First-principles data

monoclinic ZrO2 (P21/c), Cl on O's site next to Hf on Zr's site by HSE06 -> net spin moment at charge +1 0 Bohr magnetons, net spin moment at charge 0 1 Bohr magnetons, net spin moment at charge -1 0 Bohr magnetons